Calculated properties

[r²SCAN] amorphous Ga-Zn oxide (Ga:Zn = 5:1), Ga atom (bonded to 4 O; 3.80 Å from the defect) at an O vacancy with one H 2.4 Å away (charge -1; as H on metal; the missing O was bonded to 2 Ga and 1 Zn; the metals nearest to the vacant site are Ga at 1.5 Å, Zn at 1.7 Å, Ga at 2.1 Å, Ga at 2.6 Å and Ga at 2.9 Å) (remark: such values missed their lab check; a learned potential made the glass; metals trap two of the electrons): quadrupole coupling C_Q of ⁷¹Ga = 8.1 MHz, field-gradient asymmetry η = 0.36
[PBEsol] β-Si₃N₄(0001) with NH₂ and NH coverages of 6.0 and 6.0 nm⁻², band of the twist of NH2 bonded to two Si (mixed with the Mo-N stretch of N bonded to Mo and Si; Si-N stretch of N bonded to Mo and Si; one mode per cell) at the reacting site after the step N-MoF5* + N2H4 → N-MoF4(NHNH2)* + HF (earlier: MoF6 binds at N-H and loses F as HF; one surface proton had also moved), in-plane cell area of 1.5 nm² (remark: such values missed their lab check in r2SCAN+rVV10; the product may have lower forms): harmonic wavenumber = 1117 cm-1
[HSE06 ΔSCF on r2SCAN+rVV10 geometries] monoclinic HfO₂(1̄11) hydroxylated to 2.3 bridged and 2.3 terminal OH groups/nm², Cl atom (bonded to W, and to Hf of the surface; one of 3 alike) of intact adsorbed WCl6, areal coverage of 0.76 per square nanometer (remark: not checked against measurements; at best metastable, as a reacted form is lower; a bond of the surface opens): core-level Cl 2p3/2 binding-energy shift (relative to Cl bonded to W in gaseous WCl6) = -1.73 eV
[PBEsol on HSE06 geometries] HfZrO₄ (hafnium zirconate) (Pc, #7), Sc-La pair (Sc_{Hf}–La_{Zr}), polar orthorhombic phase, Hf and Zr in alternate (001) planes, charge -1, spin 1/2, about C1 symmetry, nucleus: Zr with 7 O at 2.03 to 2.28 Å, 2.09 Å from the atom with the most spin (remark: this charge is never the stable one; the isotropic part lacks core polarization): axial ⁹¹Zr hyperfine coupling b (A∥ = a + 2b) = -0.63 MHz
[r²SCAN] cubic Cu (copper) (Fm3̄m, #225), substitutional Ti-F pair (both on Cu sites), 108-site cell, d = 4.17 Å (sites 3.57 Å apart), no host neighbours in common: shortest F-Cu distance = 2.19 Å, displacement of F off the lattice site = 0.59 Å
[r2SCAN+rVV10] F adsorbed on clean Si(111)-2×2 (adatom and rest-atom structure), 11.7 atoms/nm², surface area of 1.53 nm² per cell (remark: a rebuilt layer, which a real surface needn't reach): mean Bader charge (added F bonded to 1 Si) = -0.86 e, mean F-Si bond length (added F bonded to 1 Si) = 1.587 Å
[r2SCAN ΔSCF on r2SCAN+rVV10 geometries] Si₀.₅Ge₀.₅(100)-(2×1) with the dangling bond of every dimer atom saturated by one H, C atom (in C4H10AlO; bonded to 3 H and C; one of 2 alike) of the adsorbed product of the step Si-H* + AlMe2(OiPr) → Si-AlMe(OiPr)* + CH4, areal coverage of 0.82 per square nanometer (remark: its lab check passed, but had no case like this; one random arrangement of the alloy; the product may have lower forms): core-level C 1s binding energy (from the vacuum level of the adsorbate-free surface, calibrated to one measured line) = 289.28 eV
[HSE06-D3(BJ)//r2SCAN+rVV10 with a CCSD(T) cluster correction] OH-terminated SiO₂(101) (α-cristobalite, single silanols, 4.9 OH nm⁻²), etch step (*O)3Si(CH3) + OH(g) → (*O)3Si(CH2•) + H2O(g) (OH• taking H), simulation cell of 1.63 nm² (remark: this method missed its lab check on barriers; a barrierless path may exist; semilocal DFT tends to lower or remove radicals' barriers): activation barrier (from the adsorbed state) = 0.15 eV, transition-state energy (relative to the separated reactants) = -0.27 eV, reverse barrier (from the adsorbed products) = 1.02 eV, overall barrier (largest rise from any state to a later one, desorption included) = 0.62 eV